Calculated properties

A film with its surfaces parallel to the (100) planes of Co5Ta4 (thickness ≈ 12 Å, indexed as {110} in the underlying cubic cell, Ni substituted for the outermost Co) was studied in GGA-PBEsol, where its average DOS within approximately ±0.2 eV of the Fermi level equals 1.084 states/eV per atom.
CuNiSr2P2 (space group P-6m2, No. 187) was studied in GGA-PBEsol, where its bulk modulus B equals 81 GPa.